Calculated properties

transition-state theory on r²SCAN+rVV10 (no better than guessing on published processes) predicts that the initial uptake of tricarbonyl(2,3-dimethylbutadiene)ruthenium after the inhibitor pyridine (100 Pa; a layer with a one-molecule gap in each cell wherever it stays) on pristine Cu(111) against a methylated amorphous SiO₂ model of SiOCH bearing 2.8 Si-CH₃ and 1.4 OH groups per nm² (p_precursor = 10 Pa) (remark: this method missed its lab check on sticking probabilities; first steps on ideal surfaces, not a film's selectivity; one patch of a glass that a learned potential made; the slab may have a lower form; this approach missed its lab check on selectivity; uptake on Cu(111) is rough; uptake on SiOCH may be too low) has a log10[uptake rate on Cu(111) / uptake rate on SiOCH] at 150 °C of -8.9.